r²SCAN run on MoSi2 (moly disilicide) [No. 139], C11b-type, sheared along [100] on the (011) plane, remaining stresses relaxed to zero (remark: past the first instability in r2SCAN) finished: shear-induced dilatation at 17.5% shear strain = 3.2 %, shear-induced dilatation at 19.2% shear strain = 3.9 %, shear-induced dilatation at 21% shear strain = 5.0 %